Calculated properties

Q: What does r2SCAN give for Ag2Ga2STe3 (space group C2)?
A: The formation energy from the elements is -0.4 eV atom⁻¹.